Q: What does r2SCAN+rVV10 give for the etch step (*O)2Si(CH3)2 + H2O(g) → (*O)Si(CH3)2(OH) + *OH (H2O breaking the Si-O back bond) on SiO2 (amorphous, Si-CH3 coverage 4.1 nm⁻²) (site: Si, initial bonds: O 1.64 Å, O 1.65 Å, C 1.84 Å, C 1.85 Å, bond broken: 1.64 Å, cell area: 1.45 nm²) (remark: this method missed its lab check on barriers; a higher saddle may lie on the way; may include the release of crowding strain; one patch of a glass that a learned potential made; one site of one small amorphous model)?
A: The Ea (from the adsorbed state) is 1.50 eV, the barrier height relative to the separated reactants is 1.07 eV and the reverse barrier is 1.47 eV.